## BiSbSeTe2 in #10, 2D form, 2 layers
HSE results
theoretical lowest direct band-gap energy E_dir: 0.861 eV

## HfSnS4 in Pc, (010) surface, 12.6 Å film
PBE0@PBE results
theoretical lowest direct band-gap energy E_dir: 2.229 eV

## (0001) hexagonal lanthanum oxide surface, 6.0 Å film
GGA-PBEsol results
theoretical lowest direct band-gap energy E_dir: 4.031 eV
experimental value: La2O3 (C-form, Ia-3): optical gap 5.6 eV (film, onset of strong absorption, UV absorption edge)

## (0 1 0) HgZn3S4 surface in #8, 7.9 Å film
PBEsol+D3(BJ) results
theoretical lowest direct band-gap energy E_dir: 2.194 eV